Computed values

According to DFT-r2SCAN, 197Au Mössbauer spectroscopy of Fe₂Pd₅Au₂ (#12) has a quadrupole splitting (QS) at the Au site of 0.86 mm/s, a main component V_zz of the EFG tensor at Au of 8.07 ×10²¹ V/m² and an Au-site field-gradient asymmetry parameter of 0.15.
At the r2SCAN with HSE06 band edges level, Mg replacing Ga in BaNdGaO₄ (#19) (in the growth regime where the defect forms most readily) shows a formation energy with the Fermi level at midgap of -0.15 eV.
According to DFT-HSE06, a native Ge interstitial in MgGeN₂ (#8) (remark: further charges may be stable) has a charge-state transition level (2+/4+) referenced to the VBM of 0.94 eV, a charge-state transition level (2+/4+) under the CBM of 1.82 eV, a charge-state transition level (0/2+) referenced to the VBM of 1.97 eV and a charge-state transition level (0/2+) under the CBM of 0.79 eV.
At the DFT-r2SCAN level, 197Au Mössbauer spectroscopy of Ni₂RhAu (#123) shows a quadrupole splitting (QS) at the Au site of 0.99 mm/s, a main component V_zz of the EFG tensor at Au of 9.31 ×10²¹ V/m² and an Au-site field-gradient asymmetry parameter of 0.00.
At the r2SCAN+rVV10 level, Ba₂HgS₅ (#62) shows a Hg quadrupolar coupling magnitude of 651 MHz and a maximum mercury nuclear quadrupole resonance (NQR) frequency of 325 MHz.
According to r2SCAN + SOC, V3Se4 (C2/m) has a magnetic anisotropy energy density of 0.33 MJ/m³ and a MAE of 0.093 meV per magnetic atom.
According to DFT-r2SCAN, ordered BeSe₀.₅S₀.₅ (#122) (remark: signs depend on the cell's orientation) has a r63 Pockels coefficient of -0.29 pm/V and a r41 Pockels coefficient of -0.29 pm/V.
According to DFT-r2SCAN, AcAu3Si (I4mm) has a main component V_zz of the EFG tensor at Si of 0.57 ×10²¹ V/m².
At the DFT-r2SCAN level, In3GaO6 (Ia-3) (at 300 K) shows a cubic-to-harmonic force ratio in percent at classical thermal displacements of 15, a percent 4-phonon contribution to τ⁻¹ of heat-carrying phonons of 3 and a percentage of lattice thermal conductivity from wave-like tunnelling of 11.
According to DFT-r2SCAN, 193Ir Mössbauer spectroscopy of Mg₂IrCu₃ (#166) has a quadrupole splitting (QS) at the Ir site of -5.28 mm/s, a main component V_zz of the EFG tensor at Ir of -34.2 ×10²¹ V/m² and an Ir-site field-gradient asymmetry parameter of 0.00.
According to r2SCAN+rVV10, Pmmn Cu3Sn(100) on I-42d SiO2(100) has a potential step due to the interface dipole of -0.33 eV.
According to HSE06 + SOC, p-type transport in Rb₂Hg₂PdBr₈ (#12) has a S at carrier concentration 1e+18 cm⁻³ and T = 300 K of 676 uV/K, a S at carrier concentration 1e+19 cm⁻³ and T = 300 K of 477 uV/K, a S at carrier concentration 1e+20 cm⁻³ and T = 300 K of 279 uV/K and a S at carrier concentration 1e+21 cm⁻³ and T = 300 K of 79 uV/K.